Calculated properties

r2SCAN meta-GGA run on W on Ga's site with added H near the interface of amorphous SiO2 on amorphous InGaZnO4, 6.1 Å into the amorphous InGaZnO4 from interface 1 (remark: one site in one model; one charge is only metastable; the glass itself may hold the carrier; the passivant doesn't stay bonded at the defect; includes a wider rearrangement of the stack; an unsure charge correction; the same calculation in HSE06 missed its lab check) finished: transition level above valence band of amorphous InGaZnO4 (+4/+3) = 1.63 eV, transition level above valence band of amorphous InGaZnO4 (+3/+2) = 2.05 eV
r2SCAN meta-GGA run on defect complex of an oxygen vacancy and an added nitrogen atom near the a-Al2O3/a-InGaZnO4 heterointerface, within non-crystalline InGaZnO4, 6.4 Å from interface no. 1 (remark: one site in one model; the glass itself may hold the carrier; includes a wider rearrangement of the stack; the same calculation in HSE06 missed its lab check) finished: transition level above valence band of amorphous InGaZnO4 (+3/+2) = 1.23 eV, transition level above valence band of amorphous InGaZnO4 (+2/-1) = 1.39 eV